{"compound": "ZrSi5C4Ge2", "space_group": "#156", "method": "LDA", "remark": "doubtful: it includes the strain energy of another functional's geometry", "energy of formation [eV/atom]": 0.16}
{"compound": "ordered Hg0.125Cd0.125Zn0.75Se", "space_group": "#111", "method": "r²SCAN", "energy of formation [eV/atom]": -0.75}
{"compound": "BeCdSSe", "space_group": "Pmc21", "method": "SCAN+rVV10", "energy of formation [eV/atom]": -0.89}
{"compound": "VFe4Pd", "space_group": "#216", "method": "MACE-MPA-0 (machine-learned potential)", "energy of formation [eV/atom]": -0.07}
{"compound": "MgZr2C", "space_group": "#194", "method": "revTPSS", "energy of formation [eV/atom]": -0.56}
{"compound": "La2Ti2O7", "space_group": "#12", "method": "LDA", "energy of formation [eV/atom]": -3.56}
{"compound": "LiTiRhGe", "space_group": "#216", "method": "PET-OMAD-S (machine-learned potential)", "energy of formation [eV/atom]": -0.73}
{"compound": "RbReCl6", "space_group": "#148", "method": "r²SCAN+D3(BJ)-ATM", "energy of formation [eV/atom]": -1.28}
{"compound": "CoSbS", "space_group": "#29", "method": "PBEsol", "energy of formation [eV/atom]": -0.45}
{"compound": "BaO3", "space_group": "#41", "method": "SevenNet-0+D3(BJ) (machine-learned potential)", "energy of formation [eV/atom]": -1.48}
{"compound": "ordered Sn0.2Ge0.8Se0.8Te0.2", "space_group": "#160", "method": "SevenNet-l3i5 (machine-learned potential)", "energy of formation [eV/atom]": -0.23}
{"compound": "Hf4GaC2Se", "space_group": "P-6m2", "method": "PET-OMAD-S (machine-learned potential)", "energy of formation [eV/atom]": -1.03}
{"compound": "Rh2AgIn", "space_group": "#123", "method": "r²SCAN", "energy of formation [eV/atom]": -0.08}
{"compound": "Cd4SnS5", "space_group": "#139", "method": "r²SCAN", "energy of formation [eV/atom]": -0.67}
{"compound": "LuBiO4", "space_group": "C2/c", "method": "r²SCAN+D3(BJ)-ATM", "energy of formation [eV/atom]": -2.22}
{"compound": "LaRuRhAs2", "space_group": "#119", "method": "PBEsol", "energy of formation [eV/atom]": -0.86}
{"compound": "Ga3AlBAs5", "space_group": "#44", "method": "PET-OMAD-S (machine-learned potential)", "energy of formation [eV/atom]": -0.17}
{"compound": "Na2BiIO6", "space_group": "#225", "method": "HSE06", "remark": "doubtful: two programs disagree under PBEsol", "energy of formation [eV/atom]": -0.99}
{"compound": "ordered Ga2.5Al0.5N2Sb", "space_group": "#25", "method": "PBEsol", "energy of formation [eV/atom]": -0.21}
{"compound": "Rb2PdF6", "space_group": "#164", "method": "r²SCAN+D3(BJ)", "energy of formation [eV/atom]": -2.36}
{"compound": "ordered In0.5Al0.25Ga0.25P0.25As0.75", "space_group": "#8", "method": "r²SCAN", "energy of formation [eV/atom]": -0.46}
{"compound": "ordered Mg0.25Cd0.5Zn0.25Te", "space_group": "#160", "method": "SevenNet-0 (machine-learned potential)", "energy of formation [eV/atom]": -0.58}
{"compound": "ordered PbSe1.5S0.5", "space_group": "#42", "method": "BEEF-vdW", "energy of formation [eV/atom]": -0.36}
{"compound": "SrHg2O3", "space_group": "#71", "method": "HSE06", "remark": "doubtful: it includes the strain energy of another functional's geometry", "energy of formation [eV/atom]": -0.96}